Formula & System & Functional & Share of the named motion in the band [%] \\
\hline
α-cristobalite SiO$_{2}$(101) with a single-silanol density of 4.9 nm⁻² & band of the bend of OH bonded to Si (mixed with the Si-O stretch of OH bonded to Si; motion of the slab's own bonds; the lower in wavenumber of 2 such; one mode per cell) at the reacting site before the step O-SiMe3* + HfCl4 → O-HfCl3* + SiMe3Cl (earlier: SiMe3(NMe2) binds at O-H and loses NMe2 as HNMe2), simulation cell of 1.6 nm² & r2SCAN+rVV10 & 39 \\